{"formula": "a-In–Ga–Zn–O with cation ratio In:Ga:Zn = 2:1:3", "case": "O atom (bonded to 4 In; 2.84 Å from the defect) at an O vacancy holding one H (charge +1; as H on metal; the missing O was bonded to 1 In, 1 Ga and 1 Zn; nearest metals Zn at 1.9 Å, In at 2.2 Å, In at 3.0 Å, Zn at 3.1 Å and Zn at 3.1 Å)", "xc": "HSE06 on r2SCAN geometries", "remark": "such values missed their lab check; a learned potential made the glass; includes a lasting rearrangement of the glass", "¹⁷O C_Q [MHz]": 2.61}
{"formula": "amorphous InZnO_x (In/Zn = 1/3)", "case": "O atom (bonded to 1 In and 3 Zn; 3.59 Å from the defect) at an O vacancy (charge +2; the missing O was bonded to 2 In and 1 Zn; nearest metals In at 2.4 Å, In at 2.4 Å, Zn at 2.7 Å, Zn at 3.0 Å and Zn at 3.4 Å)", "xc": "r2SCAN", "remark": "such values missed their lab check; a learned potential made the glass", "¹⁷O C_Q [MHz]": -2.76, "ηQ": 0.78}
{"formula": "polar orthorhombic HfO2 with Ti substituting for 12.5% of the cations", "case": "(111) epitaxial film, biaxial strain of 0%, alloy modelled by one Hf28Ti4O64 SQS, spatially uniform switching by oxygen transit through the metal planes, via Pbcm", "xc": "r2SCAN", "remark": "the same calculation in r2SCAN+rVV10 missed its lab check; real films switch at far lower fields", "intrinsic coercive field for forward switching, from the steepest slope of the energy path [MV/cm]": 16.0, "intrinsic Ec from the steepest slope of the path (backward) [MV/cm]": 16.4}
{"formula": "pseudomorphic Al0.25Ga0.75N layer on a GaN(0001) substrate", "case": "N atom (bonded to 4 Ga at 1.95 to 2.00 Å; 3.1 Å from the defect's centre; 6.2 Å into the GaN from the interface at the N face (000-1) of GaN) at an N vacancy (charge 0; spin moment 1 μB; 6.2 Å into the GaN from the interface at the N face (000-1) of GaN) in a stack", "xc": "PBEsol ΔSCF on HSE06 geometries", "remark": "atoms' shifts narrowly missed their lab check; one small model of the interface; the alloy is an ordered stand-in; the mean of any spin-split line", "EB(N 1s, with defect) − EB(N 1s, same atom without defect) [eV]": 0.00}
{"formula": "(001)-oriented anatase TiO2 after surface hydroxylation (4.7 × 10¹⁴ terminal OH groups/cm²)", "case": "O atom (bonded to C, and to Ti of the surface) of intact adsorbed EtCOOH, surface coverage 0.78 nm⁻²", "xc": "r2SCAN ΔSCF on r2SCAN+rVV10 geometries", "remark": "not checked against measurements; the real surface's full reconstruction is left out", "O 1s BE shift from gas-phase EtCO2H O bonded to C [eV]": -0.30, "initial-state part of the O 1s shift (relative to O bonded to C in gaseous EtCOOH) [eV]": 1.55, "final-state (screening) part of the O 1s shift (relative to O bonded to C in gaseous EtCOOH) [eV]": -1.85}
{"formula": "hydroxylated w-ZnO(0001) with a bridging OH coverage of 5.6 nm⁻²", "case": "Ga atom (in C2H7GaNO; bonded to O and N, and to 2 O of the surface) of the adsorbed product of the step O-Ga(NMe2)2* + H2O → O-Ga(NMe2)(OH)* + HNMe2 (earlier: Ga(NMe2)3 monomer binds at O-H and loses NMe2 as HNMe2), surface coverage 0.92 nm⁻²", "xc": "r2SCAN ΔSCF on r2SCAN+rVV10 geometries", "remark": "its lab check passed, but had no case like this; the slab has an unscreened polarization field; the slab's own field lowers the top's lines by roughly 0.2 eV against the substrate's; its calibration, in a metal, may not carry over; the product may have lower forms", "Ga 2p3/2 binding energy (referenced to the vacuum level of the adsorbate-free surface, calibrated to one measured line) [eV]": 1119.87}
{"formula": "reaction TiCpCl3* → TiCpCl2* + Cl* on Si/Ti-terminated Ti5Si3(0001)", "xc": "harmonic transition-state theory on RPBE//rev-vdW-DF2", "remark": "the program warned about an electronic state; the path may rise further; it probably has a faster way to split; only an estimate, as no saddle converged", "log10 k_fwd (s⁻¹) at 200 °C": 12.3, "log10 k_fwd (s⁻¹) at 300 °C": 12.3, "log10 k_fwd (s⁻¹) at 400 °C": 12.2, "log10 of the reactive sticking probability at 300 °C": 0.0}
{"formula": "an extra Ir atom in amorphous InGaZnO4", "case": "charge +3, Fermi level at mid-gap, mean over cells' lowest sites", "xc": "PBEsol on r2SCAN geometries", "remark": "not checked against measurements; a learned potential made the glass; charge or spin leaves the guest in some cells", "heat of solution relative to bulk Ir [eV]": 0.14, "insertion energy relative to an isolated Ir atom [eV]": -8.23}
{"formula": "clean h-La2O3(0001) surface", "case": "intact adsorbed HfCp(NMe2)3, surface coverage 0.83 nm⁻²", "xc": "r2SCAN on r2SCAN+rVV10 geometries", "change in the vacuum energy level from the adsorbate-free to the adsorbate-covered surface [eV]": -0.08}
{"formula": "α-Al2O3(0001), chlorinated, 5.1 terminal Cl plus 5.1 bridging OH per nm²", "case": "reaction O-H* + Ti(OiPr)4 → O-Ti(OiPr)3* + iPrOH (first ligand exchange), periodic surface cell, 1.37 nm²", "xc": "r2SCAN+rVV10", "remark": "this method missed its lab check on barriers; a higher saddle may lie on the way; a lower path may exist; the saddle covers only a later part of the step", "activation energy from an intermediate [eV]": 3.31, "ΔE‡ measured from the infinitely separated reactants [eV]": 1.47}
{"formula": "hydroxylated α-cristobalite SiO2(101) (single silanols, 4.9 OH/nm²)", "case": "O atom (in C10H28GeO2SbSi2; bonded to C and Ge; accepting an H bond from O; one of 2 alike) of the adsorbed product of the step O-Ge(OEt)3* + Sb(SiMe3)3 → O-Ge(OEt)2(Sb(SiMe3)2)* + SiMe3(OEt) (earlier: Ge(OEt)4 binds at O-H and loses OEt as EtOH), surface coverage 0.61 nm⁻²", "xc": "r2SCAN on r2SCAN+rVV10 geometries", "remark": "the product may have lower forms; less sure, as electrons probably drifted into a level that the hole pulls down", "atoms-in-molecules (AIM) charge on O with the core vacancy present and its charge counted [e]": -0.71, "Bader electron gain ΔN of the adsorbate in response to core ionization (overestimates the transferred charge)": 0.12}
{"formula": "surface of amorphous HfO2, initially bare, with 0.8 HBr per nm² added", "case": "recoil ejection of OH from the surface, recoil group: whole OH, direction: outward normal, O-Hf bonds to surface: 2, depth of group's O below highest atom: 1.17 Å, cell: 1.19 nm², temperature: 0 K", "xc": "r2SCAN molecular dynamics", "remark": "not checked against measurements; a weaker kick sends it skimming sideways, and might free it in the end; a learned potential made the glass; the threshold for a recoil of one of its atoms alone could be quite different", "energy threshold for recoil-induced ejection (E_thr) [eV]": 8.34, "recoil-threshold to frozen-atom-removal energy ratio": 1.28}